First-principles data

compound & space group & theory & formation energy from the elements [eV atom⁻¹] \\
\hline
Rb$_{2}$AuBi & #63 & PET-OMat-S (machine-learned potential) & -0.42 \\